formula, symmetry, theory, remark, mixing energy relative to CdS and MgS in the F-43m structure [meV atom⁻¹]
MgCd5S6, Cm, rVV10, doubtful: it includes the strain energy of another functional's geometry, 1.214
Mg2CdS3, Cc, DFT-LDA, doubtful: it includes the strain energy of another functional's geometry, 0.499